Calculated properties

We ran PBEsol at r2SCAN's lattice on a pair made of the O vacancy and an interstitial H atom in cubic yttrium oxide (charge state -1, C1 symmetry) and found that its interatomic distance d_H–Y from the defect H, averaged over 4 adjacent Y atoms is 2.300 angstrom.